Computed values

According to PBE+D3(BJ), a neutral W vacancy (site 2 of 2) in ordered W$_{0.5}$Mo$_{0.5}$Se$_{1.75}$Te$_{0.25}$ (P3m1) (pure-element reservoirs, 36-atom supercell) has a formation energy of 4.82 eV.

According to SevenNet-0 (machine-learned potential), a F atom occupying an O lattice site in cuprite red copper oxide (sublattice concentration 1/8) has an energy of substitution of 0.29 eV.

At the DFT (r2SCAN) level, Si substituting for N (site 2 of 3) in GaAl5N6 (P31m) (1 in 18) shows an energy of substitution of 8.40 eV.

At the LAK level, Mg2CuAuSn2 (P-4m2) shows a density of states N(E) averaged over approximately E$_F$ ± 0.4 eV of 0.321 states/eV per atom.

At the DFT-LDA level, potassium iron disulfide (C2/c) shows a maximum spin magnetic moment on a single atom of 2.493 Bohr magnetons. Experiment gives KFeS2 (C2/c) an ordered moment of 2.43 μB (for Fe, moment 13 deg from chain axis).

According to HSE06@PBE, tetragonal calcium wolframate(001) surface (11.5 Å slab) has a calculated band gap of 5.79 eV.

At the r²SCAN+SOC level, the (11-20) surface of Ag-Cu-Al compound AgCuAl$_2$ (P-6m2) (5.7 Å slab) (remark: doubtful) shows a density of states N(E) averaged over approximately E$_F$ ± 0.2 eV of 0.339 states/eV per atom.

At the DFT-LDA level, BaSrTiSnO$_6$ (Pmm2) (remark: doubtful) shows an electron effective mass m* of 0.67 m0.

At the MACE-MPA-0 (machine-learned potential) level, ordered CuGa$_{0.5}$Al$_{0.5}$O$_2$ (P-6m2) shows a formation energy from the elements of -1.83 eV atom⁻¹.

At the PBE+D3(BJ) level, a 2D form of TiSSe (P3m1) (5-layer slab) (remark: doubtful) shows an E$_{vac}$ − E$_F$ of 5.40 eV.

At the DFT (r2SCAN) level, the (010) surface of CrTiHfN3 (Imm2) (6.5 Å film) shows a magnetic moment per atom of 0.45 μB/atom.

At the DFT-LDA level, a P atom occupying a S lattice site in 2H-moly disulfide (+1.5% (0001) epitaxial strain, dopant fraction 1/16) (remark: doubtful: it includes the strain energy of another functional's geometry) shows an energy of substitution of 1.71 eV.